| Compound | System | Theory | Remark | Result |
|---|---|---|---|---|
| Si(100)-(2×1) surface with every surface dimer terminated by one H per atom | etch step H2O2(g) → H2O (near the surface, with no covalent bond to it) + O (on the site's own Si and its neighbour Ge), with the surface's Si-Ge (the named bond) parted (the first reaction of H2O2 near the Si-Ge dimer bond of (*Ge)2(*GeH)SiH; Ge in place of three of the site's Si neighbours), in-plane supercell area: 1.18 nm2 | transition-state theory on rev-vdW-DF2//r2SCAN+rVV10 | r2SCAN+rVV10 missed its lab check on barriers; another bond may react more easily | log10 of the reaction rate per free site (s⁻¹) from the gas at 1 Torr and 25 °C -3.0; log10 of the reaction rate per free site (s⁻¹) from the gas at 1 Torr and 250 °C -0.7; log10 of the reaction rate per free site (s⁻¹) from the gas at 1 Torr and 600 °C 0.8; log10(k/s⁻¹) from the adsorbed state at 25 °C 3.9; log10(k/s⁻¹) from the adsorbed state at 250 °C 7.2 |
| α-quartz SiO2(0001) with 9.7 geminal silanols per nm² | etch step (*O)2SiF2 + COF2(g) → (*O)SiF3 + *OCOF (COF2 breaking the Si-O back bond), 1.44 nm² cell | transition-state theory on r2SCAN+rVV10 | this method missed its lab check on barriers | log10 of the reaction rate per free site in s⁻¹ from the gas phase at 1 Torr and 25 °C -36.5; log10 of the reaction rate per free site in s⁻¹ from the gas phase at 1 Torr and 250 °C -21.0; log10 of the reaction rate per free site in s⁻¹ from the gas phase at 1 Torr and 600 °C -12.6; log10(k/s⁻¹) for barrier crossing from the adsorbed state at 25 °C -32.2; log10(k/s⁻¹) for barrier crossing from the adsorbed state at 250 °C -14.0; log10(k/s⁻¹) for barrier crossing from the adsorbed state at 600 °C -4.4 |